{"formula": "Ge-doped zinc-blende GaN (6.25% of cation sites) with 2.08% compensating cation vacancies", "case": "relaxed lattice parameters and positions (zero stress), one Ga44Ge3N48 SQS, no configurational averaging", "xc": "DFT-PBEsol", "remark": "not checked against measurements", "total energy relative to the wurtzite structure [meV per formula unit]": 15.7}
{"formula": "zinc blende AlN with La on 4.17% of the cation sites", "case": "stress-free, one quasi-random Al46La2N48 cell", "xc": "DFT-PBEsol", "remark": "not checked against measurements", "total energy relative to the wurtzite structure [meV per formula unit]": 49.8}
{"formula": "zinc blende Al0.67Sc0.33N doped with 12.5% Gd on the cation sites", "case": "relaxed lattice parameters and positions (zero stress), one Al26Sc16Gd6N48 SQS, no configurational averaging", "xc": "DFT (LDA)", "remark": "not checked against measurements", "total energy relative to the wurtzite structure [meV per formula unit]": 141.8}
{"formula": "rock salt Ga0.75Sc0.25N with La on 8.33% of the cation sites", "case": "stress-free, one quasi-random Ga32Sc12La4N48 cell", "xc": "DFT-PBEsol", "remark": "the same calculation in r2SCAN+rVV10 missed its lab check", "total energy relative to the wurtzite structure [meV per formula unit]": 390.9}